{"formula": "3C-SiC", "case": "Co incorporated on the Si sublattice (Co_Si), spin state with total moment 3 μB for defect charge 0 and 4 μB for defect charge -1, metastable form of the defect at charge 0", "xc": "DD-r²SCAN + one-dimensional multiphonon theory with HSE06 coupling", "remark": "the spin is unsure; from an extrapolated curve; other routes probably dominate; such values missed their lab check badly, and real capture can be far faster", "direct MPE hole capture cross section at 300 K (initial charge -1) [cm²]": 1.8e-17}
{"formula": "monoclinic HfO2", "sg": "P21/c", "case": "complex formed by Zr incorporated on the Hf sublattice and Zr incorporated on the Hf sublattice (Zr_Hf–Zr_Hf), total magnetic moment 0 μB for q = 0 and 1 μB for q = -1", "xc": "HISS + one-dimensional multiphonon theory with HSE06 coupling", "remark": "such values missed their lab check badly, and real capture can be far faster", "direct nonradiative multiphonon electron capture cross section at T = 300 K, initial charge state 0 [cm²]": 8.5e-15}
{"formula": "ZnGaInO4", "sg": "P2/m", "case": "complex formed by an interstitial F atom and Li incorporated on the Zn sublattice (F_i–Li_Zn), ordered cations, spin moment of 1 μB in the -1 charge state and 0 μB in the -2 charge state", "xc": "r²SCAN + one-dimensional multiphonon theory with HSE06 coupling", "remark": "the pair isn't bound at some charges; such values missed their lab check badly, and real capture can be far faster", "direct nonradiative multiphonon electron capture cross section at T = 300 K, initial charge state -1 [cm²]": 3.9e-17}
{"formula": "α-quartz SiO2", "sg": "P3221", "case": "complex formed by C incorporated on the O sublattice and As incorporated on the Si sublattice (C_O–As_Si), total magnetic moment 1 μB for q = 0 and 0 μB for q = -1", "xc": "DD-r²SCAN + one-dimensional multiphonon theory with HSE06 coupling", "remark": "it has rearranged away from the named sites; depends on where the coupling is taken; such values missed their lab check badly, and real capture can be far faster", "direct nonradiative multiphonon electron capture cross section at T = 300 K, initial charge state 0 [cm²]": 8.3e-23}
{"formula": "beta-Si3N4", "sg": "P63/m", "case": "complex formed by Ti incorporated on the Si sublattice and C incorporated on the Si sublattice (Ti_Si–C_Si), spin state with total moment 0 μB for defect charge -2 and 1 μB for defect charge -3, metastable form of the defect at charge -3", "xc": "HSE06 + one-dimensional multiphonon theory", "remark": "the spin is unsure; the repulsion is overstated; such values missed their lab check badly, and real capture can be far faster", "direct nonradiative multiphonon electron capture cross section at T = 300 K, initial charge state -2 [cm²]": 2.6e-20, "direct nonradiative multiphonon electron capture cross section at T = 150 K, initial charge state -2 [cm²]": 8.8e-22, "direct nonradiative multiphonon electron capture cross section at T = 450 K, initial charge state -2 [cm²]": 1.2e-19, "electron capture coefficient Cn at 300 K by direct multiphonon capture, initial charge state -2 [cm³/s]": 3.6e-13, "local Arrhenius activation energy of the electron-capture cross-section σn at about 300 K, trap charge -2 before capture [eV]": 0.11}
{"formula": "Si-I", "case": "complex formed by a Si self-interstitial and B at a substitutional site (Si_i–B_Si), total magnetic moment 0 μB for q = +1 and 1 μB for q = 0", "xc": "DD-r²SCAN + one-dimensional multiphonon theory with HSE06 coupling", "remark": "one charge is never the lowest (negative U); the carrier changes its orbital on the way; from an extrapolated curve; other routes probably dominate; such values missed their lab check badly, and real capture can be far faster", "direct nonradiative multiphonon electron capture cross section at T = 300 K, initial charge state +1 [cm²]": 4e-15}
{"formula": "cubic GaP", "case": "Ir incorporated on the Ga sublattice (Ir_Ga), total magnetic moment 1 μB for q = +1 and 0 μB for q = 0", "xc": "r²SCAN + one-dimensional multiphonon theory with HSE06 coupling", "remark": "the spin is unsure; from an extrapolated curve; such values missed their lab check badly, and real capture can be far faster", "direct MPE hole capture cross section at 300 K (initial charge 0) [cm²]": 4.5e-16}
{"formula": "wurtzite GaN", "sg": "P63mc", "case": "complex formed by a N self-interstitial and an interstitial H atom (N_i–H_i), total magnetic moment 1 μB for q = +1 and 0 μB for q = 0", "xc": "DD-r²SCAN + one-dimensional multiphonon theory with HSE06 coupling", "remark": "from an extrapolated curve; depends on where the coupling is taken; such values missed their lab check badly, and real capture can be far faster", "direct MPE hole capture cross section at 300 K (initial charge 0) [cm²]": 3.1e-18}
{"formula": "α-Al2O3", "sg": "R-3c", "case": "Si on Al's site next to interstitial H, net spin 1 μB at charge +1 and 0 μB at charge 0, in a metastable form at charge 0", "xc": "DD-r²SCAN + one-dimensional multiphonon theory with HSE06 coupling", "remark": "one charge is never the lowest (negative U); other routes probably dominate; such values missed their lab check badly, and real capture can be far faster", "direct nonradiative multiphonon electron capture cross section at T = 300 K, initial charge state +1 [cm²]": 6.6e-17}
{"formula": "ZrHfO4", "sg": "Pc", "case": "N incorporated on the O sublattice (N_O), O site, 2 Hf + 1 Zr neighbours at a mean 2.11 Å, net moment 1 μB at charge +2 and 0 μB at charge +1, metastable form at charge +1", "xc": "DD-r²SCAN + one-dimensional multiphonon theory with HSE06 coupling", "remark": "the host also self-traps holes; such values missed their lab check badly, and real capture can be far faster", "direct MPE hole capture cross section at 300 K (initial charge +1) [cm²]": 1.6e-20}